First-principles data

When Ag17Pt4Se11 [P-3] (without spin polarization) is calculated with r2SCAN+rVV10, the density is 9.20 g cm⁻³, the crystal binding energy relative to isolated atoms is 3.55 eV atom⁻¹ and the DOS at EF is 0.16 per eV per atom.
We ran r2SCAN on CoRhGe [Cmcm] and found that its density is 9.92 g cm⁻³, its crystal binding energy relative to isolated atoms is 4.94 eV atom⁻¹ and its DOS at EF is 0.565 per eV per atom.
We ran r2SCAN on SrCaGe2O6 [Pmc21] and found that its density is 5.70 g cm⁻³ and its crystal binding energy relative to isolated atoms is 5.28 eV atom⁻¹.
When KLaNiN2 [P2/m] is calculated with r2SCAN, the density is 4.45 g cm⁻³, the formation energy ΔEcp relative to the most competing phases is 71 meV per atom, the crystal binding energy relative to isolated atoms is 4.44 eV atom⁻¹ and the DOS at EF is 0.36 per eV per atom.
When SiSeF8 [P-1] is calculated with r2SCAN+rVV10, the density is 3.21 g cm⁻³, the formation energy ΔEcp relative to the most competing phases is 12 meV per atom and the crystal binding energy relative to isolated atoms is 4.07 eV atom⁻¹.
When Bi3S5 [P21/m] is calculated with r2SCAN+rVV10, the density is 6.68 g cm⁻³, the formation energy ΔEcp relative to the most competing phases is 15 meV per atom and the crystal binding energy relative to isolated atoms is 3.29 eV atom⁻¹.
When InMoN2 [P63/mmc] is calculated with r2SCAN, the density is 7.70 g cm⁻³, the formation energy ΔEcp relative to the most competing phases is 117 meV per atom, the crystal binding energy relative to isolated atoms is 4.65 eV atom⁻¹ and the DOS at EF is 0.54 per eV per atom.
When Nb2O3 [Pbcn] (no spin) is calculated with r2SCAN, the density is 7.04 g cm⁻³, the crystal binding energy relative to isolated atoms is 6.84 eV atom⁻¹ and the DOS at EF is 0.203 per eV per atom.
We ran r2SCAN on Mg2NiTi5N8 [R-3m] and found that its density is 4.98 g cm⁻³, its formation energy ΔEcp relative to the most competing phases is 41 meV per atom, its crystal binding energy relative to isolated atoms is 5.85 eV atom⁻¹ and its DOS at EF is 0.22 per eV per atom.
When SrBi2O6 [P-31m] is calculated with r2SCAN, the density is 6.91 g cm⁻³, the formation energy ΔEcp relative to the most competing phases is 22 meV per atom and the crystal binding energy relative to isolated atoms is 4.06 eV atom⁻¹.
We ran r2SCAN on HfNi3 [Pm-3m] (without spin polarization) and found that its density is 11.67 g cm⁻³, its crystal binding energy relative to isolated atoms is 5.55 eV atom⁻¹ and its DOS at EF is 0.147 per eV per atom.
When spinel ZnSc2Se4 is calculated with r2SCAN+rVV10, the density is 4.76 g cm⁻³ and the crystal binding energy relative to isolated atoms is 4.62 eV atom⁻¹.
We ran r2SCAN on TaNiB [Pmmn] and found that its density is 12.75 g cm⁻³, its formation energy ΔEcp relative to the most competing phases is 46 meV per atom, its crystal binding energy relative to isolated atoms is 6.89 eV atom⁻¹ and its DOS at EF is 0.35 per eV per atom.
We ran r2SCAN on Pt2Au2IrO5 [P2/m] and found that its density is 13.89 g cm⁻³, its formation energy ΔEcp relative to the most competing phases is 103 meV per atom, its crystal binding energy relative to isolated atoms is 4.43 eV atom⁻¹ and its DOS at EF is 0.33 per eV per atom.
We ran r2SCAN on Ba3YInSb4 [C2/m] and found that its density is 5.48 g cm⁻³, its formation energy ΔEcp relative to the most competing phases is 79 meV per atom and its crystal binding energy relative to isolated atoms is 3.65 eV atom⁻¹.
We ran r2SCAN on MgMo2N4 [Pmma] and found that its density is 5.85 g cm⁻³, its formation energy ΔEcp relative to the most competing phases is 301 meV per atom, its crystal binding energy relative to isolated atoms is 5.09 eV atom⁻¹ and its DOS at EF is 0.49 per eV per atom.
When TaNbMoAu [P4/nmm] is calculated with r2SCAN, the density is 13.68 g cm⁻³, the crystal binding energy relative to isolated atoms is 5.96 eV atom⁻¹ and the DOS at EF is 0.798 per eV per atom.
We ran r2SCAN on Mn2GaGe [I4/mmm] and found that its density is 7.10 g cm⁻³, its formation energy ΔEcp relative to the most competing phases is 62 meV per atom, its crystal binding energy relative to isolated atoms is 3.43 eV atom⁻¹ and its DOS at EF is 0.43 per eV per atom.
We ran r2SCAN on Ag2IrGa [Fm-3m] and found that its density is 12.54 g cm⁻³, its formation energy ΔEcp relative to the most competing phases is 573 meV per atom, its crystal binding energy relative to isolated atoms is 3.57 eV atom⁻¹ and its DOS at EF is 0.44 per eV per atom.
When Lu2Zn2O5 [P42/m] is calculated with r2SCAN, the density is 7.93 g cm⁻³, the formation energy ΔEcp relative to the most competing phases is 140 meV per atom and the crystal binding energy relative to isolated atoms is 5.60 eV atom⁻¹.
When Ag3InGeO5 [C2/m] is calculated with r2SCAN, the density is 7.27 g cm⁻³, the formation energy ΔEcp relative to the most competing phases is 36 meV per atom, the crystal binding energy relative to isolated atoms is 3.97 eV atom⁻¹ and the DOS at EF is 0.03 per eV per atom.
When Sr2YF7 [P1] is calculated with r2SCAN, the density is 4.71 g cm⁻³, the formation energy ΔEcp relative to the most competing phases is 1 meV per atom and the crystal binding energy relative to isolated atoms is 5.74 eV atom⁻¹.
When Ba2Ti2Te5 [P21/m] is calculated with r2SCAN, the density is 5.33 g cm⁻³, the formation energy ΔEcp relative to the most competing phases is 113 meV per atom and the crystal binding energy relative to isolated atoms is 4.06 eV atom⁻¹.
When CrHf31N16 [Pm] is calculated with r2SCAN, the density is 13.23 g cm⁻³, the formation energy ΔEcp relative to the most competing phases is 43 meV per atom, the crystal binding energy relative to isolated atoms is 7.09 eV atom⁻¹ and the DOS at EF is 0.37 per eV per atom.
When Cu2O(SeO4) [P41212] is calculated with r2SCAN+U+rVV10, the density is 5.15 g cm⁻³ and the formation energy ΔEcp relative to the most competing phases is 64 meV per atom.
When Mg4BAsSe4 [P3m1] is calculated with r2SCAN+rVV10, the density is 4.40 g cm⁻³, the formation energy ΔEcp relative to the most competing phases is 94 meV per atom, the crystal binding energy relative to isolated atoms is 3.85 eV atom⁻¹ and the DOS at EF is 0.02 per eV per atom.
When La2NbO5 [C2/m] is calculated with r2SCAN, the density is 5.99 g cm⁻³, the formation energy ΔEcp relative to the most competing phases is 41 meV per atom and the crystal binding energy relative to isolated atoms is 6.99 eV atom⁻¹.
We ran r2SCAN on Ag2Cu3O6 [C2/m] and found that its density is 6.36 g cm⁻³, its formation energy ΔEcp relative to the most competing phases is 67 meV per atom, its crystal binding energy relative to isolated atoms is 3.58 eV atom⁻¹ and its DOS at EF is 0.34 per eV per atom.
We ran r2SCAN on Mg2InC [Cm] and found that its density is 3.71 g cm⁻³, its formation energy ΔEcp relative to the most competing phases is 48 meV per atom, its crystal binding energy relative to isolated atoms is 3.41 eV atom⁻¹ and its DOS at EF is 0.27 per eV per atom.
We ran r2SCAN on GdTe2 (gadolinium ditelluride) [P4/nmm] and found that its density is 7.67 g cm⁻³, its formation energy ΔEcp relative to the most competing phases is 29 meV per atom, its crystal binding energy relative to isolated atoms is 4.22 eV atom⁻¹ and its DOS at EF is 0.20 per eV per atom.
When CoIr7 [Fm-3m] is calculated with r2SCAN, the density is 20.90 g cm⁻³, the formation energy ΔEcp relative to the most competing phases is 1 meV per atom, the crystal binding energy relative to isolated atoms is 6.82 eV atom⁻¹ and the DOS at EF is 0.76 per eV per atom.
When Ca2Cu3Mn3Ti2Tc6O24 [P1] is calculated with r2SCAN+U, the density is 5.83 g cm⁻³ and the formation energy ΔEcp relative to the most competing phases is 35 meV per atom.